Task: estimate the BEEF-vdW result for RbAlF4 (P4/mmm).
Answer: calculated band gap 7.02 eV

Q: What does PET-OMat-S (machine-learned potential) give for TaNi (P4/mmm)?
A: The volume is 14.3 Å³ per atom.

Q: What does r2SCAN+D3(BJ)-ATM give for HgZnSe2 (I-42d)?
A: The formation energy is -0.53 eV per atom.

Q: What does r²SCAN give for La2Br4ICl (Amm2) (applied [010]–[100] shear of +3.6%)?
A: The static dielectric constant is 8.8.